[harmonic transition-state theory on rev-vdW-DF2] reaction Ru(Me-amd)2(CO)2* + O* → Ru(CH3NC(CH3)NCH2)(Me-amd)(CO)2* + OH* on Ru(0001), Me-amd: N,N'-dimethylacetamidinate (remark: this method missed its lab check on barriers): log10 of the forward reaction rate per site in s⁻¹ at unit coverages and 200 °C = -2.5, log10 of the forward reaction rate per site in s⁻¹ at unit coverages and 300 °C = 0.3, log10 of the forward reaction rate per site in s⁻¹ at unit coverages and 400 °C = 2.3, log10(k_rev/s⁻¹) at 300 °C, per site at unit coverages = -6.0
[harmonic transition-state theory on RPBE//rev-vdW-DF2] the reaction COH* → OH* + C* on N/Ti-terminated TiN(100): log10 kf(200 °C) in s⁻¹ = 8.8, log10 kf(300 °C) in s⁻¹ = 9.5, log10 kf(400 °C) in s⁻¹ = 10.0, log10(k_rev/s⁻¹) at 300 °C, per site at unit coverages = 2.1
[harmonic transition-state theory on rev-vdW-DF2] formation of CH₂C* and H* from adsorbed CH₂CH on (010)-oriented ScSi with Sc/Si surface termination (Miller indices for c < a < b) (remark: this method missed its lab check on barriers): log10 kf(200 °C) in s⁻¹ = 5.3, log10 kf(300 °C) in s⁻¹ = 6.6, log10 kf(400 °C) in s⁻¹ = 7.6, log10(k_rev/s⁻¹) at 300 °C, per site at unit coverages = 6.7
[harmonic transition-state theory on RPBE//rev-vdW-DF2] the reaction SiHF3* → SiF3* + H* on Si-terminated tetragonal WSi2(112): log10 kf(200 °C) in s⁻¹ = 5.1, log10 kf(300 °C) in s⁻¹ = 6.2, log10 kf(400 °C) in s⁻¹ = 7.0, log10(k_rev/s⁻¹) at 300 °C, per site at unit coverages = -2.3, log10 of the fraction of gas-phase collisions with the surface that lead to reaction at 300 °C = -10.0
[harmonic transition-state theory on RPBE//rev-vdW-DF2] the reaction Mo(NH)Br3* → MoNBr3* + H* on Mo/N-terminated β-Mo2N(001) (remark: the program warned about an electronic state): log10 kf(200 °C) in s⁻¹ = 3.9, log10 kf(300 °C) in s⁻¹ = 5.5, log10 kf(400 °C) in s⁻¹ = 6.6
[harmonic transition-state theory on rev-vdW-DF2] the reaction Ir(CH2CHCH2)2(CH2CHCH)* → Ir(CH2CHCH2)2* + CH2CHCH* on Si-terminated IrSi(011) (axes b < a < c) (remark: this method missed its lab check on barriers): log10 kf(200 °C) in s⁻¹ = 2.9, log10 kf(300 °C) in s⁻¹ = 4.4, log10 kf(400 °C) in s⁻¹ = 5.4, log10(k_rev/s⁻¹) at 300 °C, per site at unit coverages = -0.3
[harmonic transition-state theory on RPBE//rev-vdW-DF2] MoSi₂(10-11) surface reaction SiHBr₃* → SiBr₃* + H* (hexagonal crystal structure, Si-terminated slab) (remark: DFT didn't follow the whole path; the reactant is unbound in this method, so this means little): log10 kf(200 °C) in s⁻¹ = 7.1, log10 kf(300 °C) in s⁻¹ = 8.1, log10 kf(400 °C) in s⁻¹ = 8.8
[harmonic transition-state theory on RPBE//rev-vdW-DF2] the reaction AlHI* → AlI* + H* on Al/Ni-terminated NiAl(110): log10 kf(200 °C) in s⁻¹ = 12.6, log10 kf(300 °C) in s⁻¹ = 12.7, log10 kf(400 °C) in s⁻¹ = 12.8, log10(k_rev/s⁻¹) at 300 °C, per site at unit coverages = 11.3
[harmonic transition-state theory on optB88-vdW//rev-vdW-DF2] cyclo[C(CH₂CH₃)(O)CHCHCHCHCH]_ads → cyclo[C(CH₂CH₃)(O)CCHCHCHCH]_ads + H_ads at the molybdenum (321) surface (remark: the same calculation in rev-vdW-DF2 missed its lab check on barriers): log10 kf(200 °C) in s⁻¹ = 4.8, log10 kf(300 °C) in s⁻¹ = 6.3, log10 kf(400 °C) in s⁻¹ = 7.3, log10(k_rev/s⁻¹) at 300 °C, per site at unit coverages = 3.5
[harmonic transition-state theory on RPBE//rev-vdW-DF2] dissociation step *CH₃CH → *CH₃ + *CH on the (111) facet of Al₃Sc terminated by both Al and Sc: log10 kf(200 °C) in s⁻¹ = -4.8, log10 kf(300 °C) in s⁻¹ = -1.4, log10 kf(400 °C) in s⁻¹ = 0.9, log10(k_rev/s⁻¹) at 300 °C, per site at unit coverages = 3.0
[harmonic transition-state theory on RPBE//rev-vdW-DF2] TaBr₅* + SiCl₃* → TaBr₄* + SiBrCl₃* on TaSi₂(10-12) (Si termination) (remark: the surface itself rearranges; the barrier may be far too high, as the path may not begin at the reactant's lowest pose; only an estimate, as no saddle converged): log10 of the forward reaction rate per site in s⁻¹ at unit coverages and 200 °C = 0.3, log10 of the forward reaction rate per site in s⁻¹ at unit coverages and 300 °C = 2.5, log10 of the forward reaction rate per site in s⁻¹ at unit coverages and 400 °C = 4.1, log10(k_rev/s⁻¹) at 300 °C, per site at unit coverages = 0.8
[harmonic transition-state theory on r2SCAN+rVV10//rev-vdW-DF2] surface reaction Rh(acac)(CO)₂(ads) → Rh(CO)₂(ads) + acac(ads) on Rh(111), acac: acetylacetonate (remark: the same calculation in rev-vdW-DF2 missed its lab check on barriers; the barrier may be too low, as DFT didn't follow the whole path; DFT didn't follow the whole path; the slab's lower magnetic state isn't used): log10 kf(200 °C) in s⁻¹ = 3.4, log10 kf(300 °C) in s⁻¹ = 5.2, log10 kf(400 °C) in s⁻¹ = 6.4, log10(k_rev/s⁻¹) at 300 °C, per site at unit coverages = 6.7, log10 of the fraction of gas-phase collisions with the surface that lead to reaction at 300 °C = 0.0
[harmonic transition-state theory on r2SCAN+rVV10//rev-vdW-DF2] dissociation step *Ni(CO)₄ → *Ni(CO)₃ + *CO on the (111) facet of NiSi terminated by both Ni and Si (remark: the same calculation in rev-vdW-DF2 missed its lab check on barriers): log10 kf(200 °C) in s⁻¹ = 10.8, log10 kf(300 °C) in s⁻¹ = 11.2, log10 kf(400 °C) in s⁻¹ = 11.5, log10(k_rev/s⁻¹) at 300 °C, per site at unit coverages = 4.8, log10 of the fraction of gas-phase collisions with the surface that lead to reaction at 300 °C = 0.0
[harmonic transition-state theory on rev-vdW-DF2] loss of one Cl atom from adsorbed SiCl₃N(CH₃)₂ to the surface, forming SiCl₂N(CH₃)₂* and Cl*, on Si-terminated TiSi₂ (C54) (111) (remark: this method missed its lab check on barriers): log10 kf(200 °C) in s⁻¹ = 4.2, log10 kf(300 °C) in s⁻¹ = 5.6, log10 kf(400 °C) in s⁻¹ = 6.6, log10(k_rev/s⁻¹) at 300 °C, per site at unit coverages = -1.1, log10 of the fraction of gas-phase collisions with the surface that lead to reaction at 300 °C = -6.6
[harmonic transition-state theory on optB88-vdW//rev-vdW-DF2] the reaction SiH3SiH2SiH2* → SiH2SiH2* + SiH3* on Co/Si-terminated CoSi(100) (remark: the same calculation in rev-vdW-DF2 missed its lab check on barriers; an adsorbate has partly split): log10 kf(200 °C) in s⁻¹ = 8.6, log10 kf(300 °C) in s⁻¹ = 9.3, log10 kf(400 °C) in s⁻¹ = 9.8
[harmonic transition-state theory on RPBE//rev-vdW-DF2] splitting of CHNH₂* into NH₂* and CH* on the NbSi₂(10-12) surface with silicon as the outermost layer (remark: the surface itself rearranges): log10 kf(200 °C) in s⁻¹ = 4.3, log10 kf(300 °C) in s⁻¹ = 5.9, log10 kf(400 °C) in s⁻¹ = 7.0
[harmonic transition-state theory on optB88-vdW//rev-vdW-DF2] elementary step SiCl₃I* + * → SiCl₃* + I* on Mo₃Si(110) with Si termination (remark: the same calculation in rev-vdW-DF2 missed its lab check on barriers; an adsorbed state has a lower form, perhaps behind a barrier; DFT didn't follow the whole path): log10 kf(200 °C) in s⁻¹ = 11.2, log10 kf(300 °C) in s⁻¹ = 11.4, log10 kf(400 °C) in s⁻¹ = 11.6
[harmonic transition-state theory on RPBE//rev-vdW-DF2] dissociation of adsorbed SiCl₂N(CH₃)₂ to adsorbed N(CH₃)₂ and SiCl₂ on Si-terminated TiSi(210) (lattice constants b < c < a): log10 kf(200 °C) in s⁻¹ = 7.6, log10 kf(300 °C) in s⁻¹ = 8.6, log10 kf(400 °C) in s⁻¹ = 9.4, log10(k_rev/s⁻¹) at 300 °C, per site at unit coverages = 11.8
[harmonic transition-state theory on r2SCAN+rVV10//rev-vdW-DF2] CHCHC(ads) → C₂H₂(ads) + C(ads) on θ-CuAl₂(001) with Al termination (remark: the same calculation in rev-vdW-DF2 missed its lab check on barriers): log10 kf(200 °C) in s⁻¹ = 2.2, log10 kf(300 °C) in s⁻¹ = 4.0, log10 kf(400 °C) in s⁻¹ = 5.3, log10(k_rev/s⁻¹) at 300 °C, per site at unit coverages = 7.1
[harmonic transition-state theory on optB88-vdW//rev-vdW-DF2] the reaction Rh(C2H5)(PF3)2* → Rh(C2H4)(PF3)2* + H* on Al/Rh-terminated RhAl(110) (remark: the same calculation in rev-vdW-DF2 missed its lab check on barriers): log10 kf(200 °C) in s⁻¹ = 5.1, log10 kf(300 °C) in s⁻¹ = 6.4, log10 kf(400 °C) in s⁻¹ = 7.4, log10(k_rev/s⁻¹) at 300 °C, per site at unit coverages = 3.1
[harmonic transition-state theory on r2SCAN+rVV10//rev-vdW-DF2] the reaction Ti(CH3C(CH2)CH3)Br3* → TiBr3* + CH3C(CH2)CH3* on Al-terminated γ-TiAl(110) (remark: the same calculation in rev-vdW-DF2 missed its lab check on barriers; the energy of spin polarization is rev-vdW-DF2's; the barrier may be far too high, as the path may not begin at the reactant's lowest pose; no saddle, as the path falls straight to the products; the slab's lower magnetic state isn't used): log10 kf(200 °C) in s⁻¹ = 10.5, log10 kf(300 °C) in s⁻¹ = 11.2, log10 kf(400 °C) in s⁻¹ = 11.7, log10(k_rev/s⁻¹) at 300 °C, per site at unit coverages = 8.1
[harmonic transition-state theory on r2SCAN+rVV10//rev-vdW-DF2] hydrogen atom transfer from adsorbed cyclo[CH₂CH₂CHCHCH] to the Al/Ir-terminated IrAl(110) surface to leave adsorbed cyclopentadiene (remark: the same calculation in rev-vdW-DF2 missed its lab check on barriers): log10 kf(200 °C) in s⁻¹ = 7.2, log10 kf(300 °C) in s⁻¹ = 8.3, log10 kf(400 °C) in s⁻¹ = 9.1, log10(k_rev/s⁻¹) at 300 °C, per site at unit coverages = 0.1
[harmonic transition-state theory on RPBE//rev-vdW-DF2] elementary step HCl* + O* → OH* + Cl* on Mo₅Si₃(110) with Si termination: log10 of the forward reaction rate per site in s⁻¹ at unit coverages and 200 °C = 9.2, log10 of the forward reaction rate per site in s⁻¹ at unit coverages and 300 °C = 9.6, log10 of the forward reaction rate per site in s⁻¹ at unit coverages and 400 °C = 9.9, log10(k_rev/s⁻¹) at 300 °C, per site at unit coverages = 3.2
[harmonic transition-state theory on optB88-vdW//rev-vdW-DF2] loss of one F atom from adsorbed AlCl₂F to the Al/Co-terminated CoAl(110) surface, leaving AlCl₂* and F* (remark: the same calculation in rev-vdW-DF2 missed its lab check on barriers; no saddle was found on the path): log10 kf(200 °C) in s⁻¹ = 7.1, log10 kf(300 °C) in s⁻¹ = 8.3, log10 kf(400 °C) in s⁻¹ = 9.2, log10(k_rev/s⁻¹) at 300 °C, per site at unit coverages = 13.1, log10 of the fraction of gas-phase collisions with the surface that lead to reaction at 300 °C = 0.0
[harmonic transition-state theory on rev-vdW-DF2] the reaction Al(CH3CH(CH2)CH3)2Cl* → Al(CH3CH(CH2)CH3)2* + Cl* on Al-terminated Al3Ta(110) (remark: this method missed its lab check on barriers; a pose with a barely broken bond is lower): log10 kf(200 °C) in s⁻¹ = 8.5, log10 kf(300 °C) in s⁻¹ = 9.2, log10 kf(400 °C) in s⁻¹ = 9.7
[harmonic transition-state theory on rev-vdW-DF2] scission of SiF₂* into SiF* and F* on the (100) face of the δ phase of Ni₂Si terminated by Ni (axes b < a < c) (remark: this method missed its lab check on barriers): log10 kf(200 °C) in s⁻¹ = 3.1, log10 kf(300 °C) in s⁻¹ = 4.8, log10 kf(400 °C) in s⁻¹ = 5.9, log10(k_rev/s⁻¹) at 300 °C, per site at unit coverages = 9.3, log10 of the fraction of gas-phase collisions with the surface that lead to reaction at 300 °C = 0.0
[harmonic transition-state theory on optB88-vdW//rev-vdW-DF2] ring C–H scission of adsorbed ethylcyclopentadiene to adsorbed EtCp and H on the (111) face of Ir, EtCpH: 1-ethylcyclopentadiene (remark: the same calculation in rev-vdW-DF2 missed its lab check on barriers): log10 kf(200 °C) in s⁻¹ = 6.2, log10 kf(300 °C) in s⁻¹ = 7.5, log10 kf(400 °C) in s⁻¹ = 8.4, log10(k_rev/s⁻¹) at 300 °C, per site at unit coverages = 3.3, log10 of the fraction of gas-phase collisions with the surface that lead to reaction at 300 °C = 0.0
[harmonic transition-state theory on r2SCAN+rVV10//rev-vdW-DF2] the reaction TiBr* + H* → Ti* + HBr* on Al-terminated Al3Ti(110) (remark: the same calculation in rev-vdW-DF2 missed its lab check on barriers; the program warned about an electronic state; a lower minimum lies just before the saddle; the saddle is mainly another motion than the bond's breaking): log10 of the forward reaction rate per site in s⁻¹ at unit coverages and 200 °C = -13.1, log10 of the forward reaction rate per site in s⁻¹ at unit coverages and 300 °C = -8.3, log10 of the forward reaction rate per site in s⁻¹ at unit coverages and 400 °C = -5.0
[harmonic transition-state theory on rev-vdW-DF2] the reaction CH3N(CH)CH2CN(CH3)CH3* → CH3N(C)CH2CN(CH3)CH3* + H* on Ni(111) (remark: this method missed its lab check on barriers): log10 kf(200 °C) in s⁻¹ = 11.6, log10 kf(300 °C) in s⁻¹ = 12.0, log10 kf(400 °C) in s⁻¹ = 12.3, log10(k_rev/s⁻¹) at 300 °C, per site at unit coverages = 6.4
[harmonic transition-state theory on RPBE//rev-vdW-DF2] surface reaction H₂O_ads → OH_ads + H_ads on single-crystal W(110): log10 kf(200 °C) in s⁻¹ = 7.5, log10 kf(300 °C) in s⁻¹ = 8.4, log10 kf(400 °C) in s⁻¹ = 8.9, log10(k_rev/s⁻¹) at 300 °C, per site at unit coverages = -0.9, log10 of the fraction of gas-phase collisions with the surface that lead to reaction at 300 °C = -4.4
[harmonic transition-state theory on optB88-vdW//rev-vdW-DF2] reaction Co(iPr-amd)* → Co* + iPr-amd* on Co(0001), iPr-amd: N,N'-diisopropylacetamidinate (remark: the same calculation in rev-vdW-DF2 missed its lab check on barriers): log10 kf(200 °C) in s⁻¹ = 6.7, log10 kf(300 °C) in s⁻¹ = 7.7, log10 kf(400 °C) in s⁻¹ = 8.4, log10(k_rev/s⁻¹) at 300 °C, per site at unit coverages = 8.7
[harmonic transition-state theory on rev-vdW-DF2] Pt(CH₃)₃ dissociation into Pt(CH₃)₂ and CH₃ on the Si-terminated (011) surface of PtSi (lattice axes b < a < c) (remark: this method missed its lab check on barriers; no saddle was found on the path): log10 kf(200 °C) in s⁻¹ = 13.0, log10 kf(300 °C) in s⁻¹ = 13.1, log10 kf(400 °C) in s⁻¹ = 13.1